DFT results

With DFT (r2SCAN), we obtain for InOTa (Cm) a mean atomic volume of 17.3 Å^3/atom.

Calculations on BaTaAg (Pmma) with DFT (r2SCAN) (remark: the magnetic order is undecided) yield a net spin moment of 0.01 μB/atom.

With DFT (r2SCAN), we obtain for Mo2Mn4Ga3C3 (Cmcm) (no spin) a density of 8.07 g/cm3, an E_coh of 4.59 eV per atom and a N(EF) of 0.655 per eV per atom.

With hybrid DFT (HSE06), we obtain for LiMnO4Si (Pc) a net spin moment of 0.57 μB/atom.

With r²SCAN+rVV10, we obtain for AsCuF7Sr (P-1) an E_f of -2.73 eV per atom.

Calculations on FeO5RuSc (C2/m) with r²SCAN+U yield a density of 4.58 g/cm3 and a decomposition energy (negative if stable) of 102 meV/atom.

With DFT (r2SCAN), we obtain for the (021) surface of V6InSn (Pmma) a surface energy γ of 1.85 J/m2.

With hybrid DFT (HSE06), we obtain for CoH4Na (Cmcm) a theoretical electronic band gap of 2.59 eV.

With r²SCAN+rVV10, we obtain for FeLa2S4 (I-42d) a net spin moment of 0.00 μB/atom.

With hybrid DFT (HSE06), we obtain for alpha-quartz GeO2 (P3121) a theoretical electronic band gap of 5.47 eV. When it is measured, the band gap is 6.6 eV (hexagonal, quartz type).

Calculations on LiScSn (F-43m) with DFT (r2SCAN) yield a density of 3.76 g/cm3 and an E_coh of 3.41 eV per atom.

Calculations on Ga2NSc6 (Fm-3m) with DFT (r2SCAN) (remark: the magnetic order is undecided) yield a net spin moment of 0.12 μB/atom.

Calculations on AsGa2LiSe2 (I-4m2) (light: 520, lifetime: 1, gap: G0W0, bands: semilocal) with a photovoltaic cell's simulation (drift-diffusion, with G0W0's gap and AMSET on r²SCAN's bands) yield a ηPV (520 nm laser illumination) of 54.9 %, a PV cell open circuit voltage under laser light (λ = 520 nm) of 1.62 V, a zero-bias spectral responsivity (SR) at a laser wavelength of 520 nm of 401 mA/W and a fill factor under 520 nm laser illumination of 84 %.

Calculations on In2Si (Fm-3m) with DFT (r2SCAN) yield an E_f of 0.25 eV per atom.

Calculations on Al3O6Y (C2/c) with diffusion Monte Carlo on cohesion (with LDA's fixed nodes, against r²SCAN) yield a cohesive energy correction ΔE_coh from diffusion quantum Monte Carlo of 0.00 eV per atom.

With DFT (r2SCAN), we obtain for the (121) surface of W4Tc (I4/m) a workfunction of 4.85 eV.